Simulation summary

crystal & space group & functional & result \\
\hline
Dy3InS6 & Pnnm & r2SCAN meta-GGA & electron DOS effective mass 0.66 mₑ; 300 K effective density of conduction-band states N_C 1.3e+19 per cm³; energy separation to the next conduction band 0.00 eV; m_h* 1.3 mₑ; m_h* (DOS) 1.4 mₑ; N_V (300 K) 4.2e+19 per cm³ \\
Nb₂Rb₃S₁₁ & P2₁/c, monoclinic & r²SCAN+rVV10 & electron DOS effective mass 7.1 mₑ; 300 K effective density of conduction-band states N_C 4.7e+20 per cm³; energy separation to the next conduction band 0.00 eV; m_h* 8.2 mₑ; m_h* (DOS) 5.5 mₑ; N_V (300 K) 3.2e+20 per cm³ \\
CeGaBr & P-3m1 & r²SCAN+rVV10 & electron DOS effective mass 1.0 mₑ; 300 K effective density of conduction-band states N_C 2.6e+19 per cm³; energy separation to the next conduction band of the same spin 0.06 eV; m_h* 3.0 mₑ; m_h* (DOS) 3.3 mₑ; N_V (300 K) 1.5e+20 per cm³ \\
Zn₂SrRb₂Se₄ & C2/m, monoclinic & r²SCAN+rVV10 & electron DOS effective mass 0.25 mₑ; 300 K effective density of conduction-band states N_C 3.1e+18 per cm³; energy separation to the next conduction band 0.43 eV; m_h* 0.95 mₑ; m_h* (DOS) 2.0 mₑ; N_V (300 K) 7.2e+19 per cm³ \\
half-Heusler LiAlSn & F-43m & r2SCAN meta-GGA & electron DOS effective mass 1.7 mₑ; 300 K effective density of conduction-band states N_C 5.3e+19 per cm³; energy separation to the next conduction band 0.28 eV; m_h* 0.16 mₑ; m_h* (DOS) 1.3 mₑ; N_V (300 K) 3.8e+19 per cm³ \\
V₄CaO₉ & P4/n, tetragonal & r²SCAN+U & electron DOS effective mass 14 mₑ; 300 K effective density of conduction-band states N_C 1.4e+21 per cm³; energy separation to the next conduction band of the same spin 0.00 eV; m_h* 17 mₑ; m_h* (DOS) 20 mₑ; N_V (300 K) 2.3e+21 per cm³ \\
BiCe₂Rb₃Te₆ & C2/m, monoclinic & r²SCAN+rVV10 & electron DOS effective mass 15 mₑ; 300 K effective density of conduction-band states N_C 1.5e+21 per cm³; energy separation to the next conduction band of the same spin 0.00 eV; spin splitting between the conduction band edges 0.55 eV; m_h* (DOS) 17 mₑ; N_V (300 K) 1.8e+21 per cm³ \\
C₁₅H₁₅N₅O₂ & P-1, triclinic & r²SCAN+rVV10 & electron DOS effective mass 10 mₑ; 300 K effective density of conduction-band states N_C 8.4e+20 per cm³; energy separation to the next conduction band 0.16 eV; m_h* 5.8 mₑ; m_h* (DOS) 8.6 mₑ; N_V (300 K) 6.3e+20 per cm³ \\
LiBeBO3 & P-1 & r2SCAN meta-GGA & electron DOS effective mass 0.66 mₑ; 300 K effective density of conduction-band states N_C 1.4e+19 per cm³; energy separation to the next conduction band 0.60 eV; m_h* 5.4 mₑ; m_h* (DOS) 12 mₑ; N_V (300 K) 9.8e+20 per cm³ \\
Ba₃SeS₂ & C2/c, monoclinic & r²SCAN+rVV10 & electron DOS effective mass 1.0 mₑ; 300 K effective density of conduction-band states N_C 2.6e+19 per cm³; energy separation to the next conduction band 0.53 eV; m_h* 0.95 mₑ; m_h* (DOS) 2.0 mₑ; N_V (300 K) 7.2e+19 per cm³ \\
HfGeSe₆ & C2/m, monoclinic & r²SCAN+rVV10 & electron DOS effective mass 0.25 mₑ; 300 K effective density of conduction-band states N_C 3.1e+18 per cm³; energy separation to the next conduction band 0.46 eV; m_h* 0.49 mₑ; m_h* (DOS) 0.67 mₑ; N_V (300 K) 1.4e+19 per cm³ \\
Rb2RaCd2O4 & C2/m & r2SCAN meta-GGA & electron DOS effective mass 0.43 mₑ; 300 K effective density of conduction-band states N_C 7e+18 per cm³; energy separation to the next conduction band 2.48 eV; m_h* 3.7 mₑ; m_h* (DOS) 6.1 mₑ; N_V (300 K) 3.8e+20 per cm³ \\
Er3CuGeS7 & P63 & r2SCAN meta-GGA & electron DOS effective mass 1.1 mₑ; 300 K effective density of conduction-band states N_C 2.8e+19 per cm³; energy separation to the next conduction band 0.44 eV; m_h* 1.2 mₑ; m_h* (DOS) 1.9 mₑ; N_V (300 K) 6.6e+19 per cm³ \\
C₃₀H₃₄O₈ & C2, monoclinic & r²SCAN+rVV10 & electron DOS effective mass 8.4 mₑ; 300 K effective density of conduction-band states N_C 6.1e+20 per cm³; energy separation to the next conduction band 0.01 eV; m_h* 7.5 mₑ; m_h* (DOS) 7.3 mₑ; N_V (300 K) 4.9e+20 per cm³ \\
BeLuKSe₃ & Cmcm, orthorhombic & r²SCAN+rVV10 & electron DOS effective mass 0.61 mₑ; 300 K effective density of conduction-band states N_C 1.2e+19 per cm³; energy separation to the next conduction band 0.41 eV; m_h* 0.59 mₑ; m_h* (DOS) 1.1 mₑ; N_V (300 K) 3e+19 per cm³ \\
GaInZnSe₄ & I-4, tetragonal & r²SCAN+rVV10 & electron DOS effective mass 0.15 mₑ; 300 K effective density of conduction-band states N_C 1.5e+18 per cm³; energy separation to the next conduction band 1.16 eV; m_h* 0.67 mₑ; m_h* (DOS) 1.8 mₑ; N_V (300 K) 6.2e+19 per cm³ \\